Simulation summary

sodium azide (NaN3) (No. 140) by HISS+SOC => calculated E_g^dir 5.477 eV